DFT results

- non-crystalline In–Ga–Zn oxide with [In]:[Ga]:[Zn] = 1:3:6, Zn atom (bonded to 4 O; 3.76 Å from the defect) at an O vacancy holding two H (charge +2; as one H on metal and a hydroxyl; the missing O was bonded to 1 In, 1 Ga and 2 Zn; nearest metals Ga at 1.9 Å, Zn at 2.0 Å, Zn at 2.2 Å, In at 3.1 Å and Ga at 3.5 Å): r²SCAN (remark: such values missed their lab check; a learned potential made the glass) ⁶⁷Zn C_Q -17.0 MHz, asymmetry parameter of the nuclear quadrupole interaction 0.58
- melt-quenched amorphous InGaZnO₄ (quench rate 3 K/ps), Zn atom (bonded to 4 O; 2.84 Å from the defect) at an O vacancy holding two H (charge 0; as two H on metals; the missing O was bonded to 1 In, 1 Ga and 1 Zn; nearest metals Zn at 2.1 Å, In at 2.1 Å, Zn at 2.7 Å, Ga at 3.0 Å and Ga at 3.1 Å): HSE06 on r2SCAN geometries (remark: such values missed their lab check; a learned potential made the glass) ⁶⁷Zn C_Q 22.1 MHz
- non-crystalline In–Ga–Zn oxide with [In]:[Ga]:[Zn] = 2:1:2, Zn atom (bonded to 4 O at 1.90 to 2.12 Å), sample 4, generated by quenching, no defect introduced: LAK on r2SCAN geometries (remark: such values missed their lab check; a learned potential made the glass) ⁶⁷Zn C_Q 22.4 MHz
- amorphous In-Zn oxide (In:Zn = 1:3), Zn atom (bonded to 4 O; 3.08 Å from the defect) at an O vacancy holding two H (charge +2; as one H on metal and a hydroxyl; the missing O was bonded to 3 In and 1 Zn; nearest metals Zn at 2.1 Å, In at 2.1 Å, In at 2.2 Å, In at 2.7 Å and Zn at 2.8 Å): HSE06 on r2SCAN geometries (remark: such values missed their lab check; a learned potential made the glass) ⁶⁷Zn C_Q 31.2 MHz
- amorphous In-Ga-Zn oxide (In:Ga:Zn = 4:2:3), Zn atom (bonded to 5 O at 1.98 to 2.32 Å), defect-free, quenched sample 4: LAK on r2SCAN geometries (remark: such values missed their lab check; a learned potential made the glass) ⁶⁷Zn C_Q -11.4 MHz
- amorphous In-Zn-O with In:Zn = 5:1, Zn atom (bonded to 4 O; 3.73 Å from the defect) at an O vacancy holding two H (charge 0; as two H on metals; the missing O was bonded to 3 In; nearest metals In at 2.0 Å, In at 2.1 Å, In at 2.3 Å, In at 2.8 Å and In at 3.3 Å): HSE06 on r2SCAN geometries (remark: such values missed their lab check; a learned potential made the glass) ⁶⁷Zn C_Q -17.8 MHz
- amorphous Ga-Zn oxide (Ga:Zn = 1:2), Zn atom (bonded to 4 O and 1 H; to 4 O without the defect; 1.72 Å from the defect) at interstitial H (charge -1; as H on metal; nearest metals Zn at 1.7 Å, Zn at 1.7 Å, Zn at 2.6 Å, Ga at 2.6 Å and Zn at 3.4 Å): LAK on r2SCAN geometries (remark: such values missed their lab check; a learned potential made the glass; usually not the lowest form at this charge) ⁶⁷Zn C_Q 15.6 MHz
- amorphous Ga-Zn-O with Ga:Zn = 1:5, Zn atom (bonded to 4 O; 3.67 Å from the defect) at an O vacancy holding one H (charge +1; as H on metal; the missing O was bonded to 4 Zn; nearest metals Zn at 1.7 Å, Zn at 2.1 Å, Zn at 2.8 Å, Zn at 3.2 Å and Zn at 3.6 Å): r²SCAN (remark: such values missed their lab check; a learned potential made the glass; includes a lasting rearrangement of the glass) ⁶⁷Zn C_Q -12.5 MHz, asymmetry parameter of the nuclear quadrupole interaction 0.41
- non-crystalline In–Ga–Zn oxide with [In]:[Ga]:[Zn] = 2:1:3, Zn atom (bonded to 4 O at 1.94 to 1.99 Å), sample 2, generated by quenching, no defect introduced: r²SCAN (remark: such values missed their lab check; a learned potential made the glass) ⁶⁷Zn C_Q 13.1 MHz, asymmetry parameter of the nuclear quadrupole interaction 0.51
- non-crystalline In–Ga–Zn oxide with [In]:[Ga]:[Zn] = 1:1:2, Zn atom (bonded to 4 O; 3.00 Å from the defect) at interstitial H (charge +1; as a hydroxyl; nearest metals Zn at 2.5 Å, Zn at 2.6 Å, Zn at 2.6 Å, Zn at 2.9 Å and Zn at 3.0 Å): LAK on r2SCAN geometries (remark: such values missed their lab check; a learned potential made the glass; includes a lasting rearrangement of the glass) ⁶⁷Zn C_Q -19.6 MHz
- non-crystalline In–Ga–Zn oxide with [In]:[Ga]:[Zn] = 5:1:3, Zn atom (bonded to 4 O at 1.92 to 2.00 Å), sample 3, generated by quenching, no defect introduced: LAK on r2SCAN geometries (remark: such values missed their lab check; a learned potential made the glass) ⁶⁷Zn C_Q 16.5 MHz
- non-crystalline In–Ga–Zn oxide with [In]:[Ga]:[Zn] = 1:1:4, Zn atom (bonded to 4 O; 1.72 Å from the defect) at an O vacancy (charge 0; the missing O was bonded to 2 Ga and 1 Zn; nearest metals Ga at 1.4 Å, Ga at 1.6 Å, Zn at 1.7 Å, Ga at 3.1 Å and Ga at 3.5 Å): HSE06 on r2SCAN geometries (remark: such values missed their lab check; a learned potential made the glass) ⁶⁷Zn C_Q 14.2 MHz
- amorphous Ga-Zn oxide (Ga:Zn = 2:1), Zn atom (bonded to 4 O; 2.41 Å from the defect) at interstitial H (charge -1; as a hydroxyl; nearest metals Ga at 2.4 Å, Zn at 2.4 Å, Ga at 2.7 Å, Ga at 2.9 Å and Ga at 2.9 Å): LAK on r2SCAN geometries (remark: such values missed their lab check; a learned potential made the glass; metals trap two of the electrons, and in HSE06 such forms are almost never as stable as charge +1; includes a lasting rearrangement of the glass) ⁶⁷Zn C_Q 17.8 MHz
- non-crystalline In–Ga–Zn oxide with [In]:[Ga]:[Zn] = 2:2:1, Zn atom (bonded to 4 O at 1.92 to 2.03 Å), sample 8, generated by quenching, no defect introduced: LAK on r2SCAN geometries (remark: such values missed their lab check; a learned potential made the glass) ⁶⁷Zn C_Q 16.2 MHz
- amorphous Ga-Zn oxide (Ga:Zn = 1:1), Zn atom (bonded to 4 O; 3.00 Å from the defect) at interstitial H (charge -1; as H on metal; nearest metals Zn at 1.7 Å, Zn at 1.9 Å, Zn at 2.3 Å, Zn at 2.8 Å and Zn at 3.0 Å): r²SCAN (remark: such values missed their lab check; a learned potential made the glass; usually not the lowest form at this charge; includes a lasting rearrangement of the glass; the sign means little, as η is near 1) ⁶⁷Zn C_Q -21.3 MHz, asymmetry parameter of the nuclear quadrupole interaction 0.97
- non-crystalline In–Ga–Zn oxide with [In]:[Ga]:[Zn] = 10:1:1, Zn atom (bonded to 4 O; 2.57 Å from the defect) at interstitial H (charge -1; as a hydroxyl; nearest metals In at 2.6 Å, Zn at 2.6 Å, In at 2.7 Å, In at 2.8 Å and Zn at 2.9 Å): LAK on r2SCAN geometries (remark: such values missed their lab check; a learned potential made the glass; it may ionize in a larger cell; metals trap two of the electrons, and in HSE06 such forms are almost never as stable as charge +1) ⁶⁷Zn C_Q -17.6 MHz